Formula	Symmetry	System	Theory	Result	lab value
HoScB4	Immm, #71	-	r²SCAN	density ρ 6.36 g/cm^3; energy relative to the most stable decomposition products 32 meV atom⁻¹; Fermi-level density of states 0.29 per eV per atom	-
Rb2HgF4	I4/mmm, #139	-	r2SCAN+rVV10	density ρ 5.26 g/cm^3; energy relative to the most stable decomposition products 12 meV atom⁻¹; cohesive energy per atom 3.26 eV atom⁻¹	-
Pd2InAl	P4/mmm	-	r²SCAN	density ρ 9.30 g/cm^3; energy relative to the most stable decomposition products 14 meV atom⁻¹; cohesive energy per atom 4.28 eV atom⁻¹; Fermi-level density of states 0.31 per eV per atom	-
RbVMoO6	P1, #1	no spin	r²SCAN	density ρ 4.02 g/cm^3; cohesive energy per atom 5.46 eV atom⁻¹	-
Ba2AuBi4	Amm2, #38	-	PBE	density ρ 8.82 g/cm^3; energy relative to the most stable decomposition products 55 meV atom⁻¹; cohesive energy per atom 3.00 eV atom⁻¹; Fermi-level density of states 0.62 per eV per atom	-
Cs2NaAl3F12	R-3m, #166	-	r2SCAN+rVV10	density ρ 3.89 g/cm^3; energy relative to the most stable decomposition products -28 meV atom⁻¹; cohesive energy per atom 5.07 eV atom⁻¹	-
RbLiO	Pnma, #62	-	r2SCAN+U	density ρ 3.56 g/cm^3; energy relative to the most stable decomposition products 0 meV atom⁻¹	-
BeGe2F6	C2, #5	-	r2SCAN+rVV10	density ρ 3.46 g/cm^3; energy relative to the most stable decomposition products 49 meV atom⁻¹; cohesive energy per atom 4.53 eV atom⁻¹	-
InTe2	P-3m1, #164	-	r2SCAN+rVV10	density ρ 6.81 g/cm^3; energy relative to the most stable decomposition products 115 meV atom⁻¹; cohesive energy per atom 2.79 eV atom⁻¹; Fermi-level density of states 0.54 per eV per atom	-
ternary skutterudite Ge3Ir2Se3	-	-	r2SCAN+rVV10	density ρ 8.82 g/cm^3; energy relative to the most stable decomposition products -76 meV atom⁻¹; cohesive energy per atom 4.95 eV atom⁻¹	IrGe1.5Se1.5 (alloy, skutterudite-type, ordered anions, R-3): density = 8.89 g/cm³ (298 K, X-ray density)
YbCd2	P63/mmc	-	r²SCAN	density ρ 9.12 g/cm^3; energy relative to the most stable decomposition products 5 meV atom⁻¹; cohesive energy per atom 1.75 eV atom⁻¹; Fermi-level density of states 0.72 per eV per atom	-
LiAl3CO3	Cmc21, #36	-	r²SCAN	density ρ 2.87 g/cm^3; energy relative to the most stable decomposition products -2 meV atom⁻¹; cohesive energy per atom 5.81 eV atom⁻¹	-
CaVO2N	P4mm, #99	-	r²SCAN	density ρ 3.80 g/cm^3; cohesive energy per atom 5.82 eV atom⁻¹	-
Al4NbCN4	P3m1, #156	-	r²SCAN	density ρ 4.18 g/cm^3; energy relative to the most stable decomposition products 86 meV atom⁻¹; cohesive energy per atom 6.10 eV atom⁻¹; Fermi-level density of states 0.08 per eV per atom	-
Al2CTe	I-42d, #122	-	r2SCAN+rVV10	density ρ 4.33 g/cm^3; energy relative to the most stable decomposition products 89 meV atom⁻¹; cohesive energy per atom 4.69 eV atom⁻¹	-
CaGeH	Cmcm, #63	-	r²SCAN	density ρ 3.62 g/cm^3; energy relative to the most stable decomposition products 45 meV atom⁻¹; cohesive energy per atom 3.34 eV atom⁻¹; Fermi-level density of states 0.23 per eV per atom	-